The reaction O-H* + MoCl5 → O-MoCl4* + HCl at a full inhibitor layer of benzotriazole (bound by benzotriazole + OH* → C6H4N3* + H2O; 2.1 per nm²) on amorphous SiO₂ surface with an OH density of 4.1 nm⁻² (at a gas pressure of 10 Pa, in a 1.45 nm² simulation cell) was studied in transition-state theory on HSE06-D3(BJ)//r²SCAN+rVV10 (remark: not checked against measurements; one patch of a glass that a learned potential made; the slab has a lower form; with estimated vibrations), where its log10(r_net / s⁻¹) per site at 250 °C, competing reactions neglected equals -0.5, its log10(r_net / s⁻¹) per site at 400 °C, competing reactions neglected equals -0.6 and its log10(r_net / s⁻¹) per site at 550 °C, competing reactions neglected equals -0.6.
The reaction Mo(cht)(CO)3 → Mo(cht)(CO)2* + CO (Mo(cht)(CO)3 = tricarbonyl(cycloheptatriene)molybdenum) on β-Si₃N₄(0001) with surface group densities of 6.0 nm⁻² (OH) and 6.0 nm⁻² (NH) (at a gas pressure of 10 Pa, in a 1.50 nm² simulation cell) was studied in transition-state theory on optB88-vdW//r²SCAN+rVV10 (remark: r2SCAN+rVV10 missed its lab check on sticking probabilities; a higher saddle may lie on the way; the slab has a lower form), where its log10(r_net / s⁻¹) per site at 150 °C, competing reactions neglected equals -9.0, its log10(r_net / s⁻¹) per site at 250 °C, competing reactions neglected equals -7.6, its log10(r_net / s⁻¹) per site at 350 °C, competing reactions neglected equals -6.7 and its log10(r_net / s⁻¹) per site at 450 °C, competing reactions neglected equals -5.9.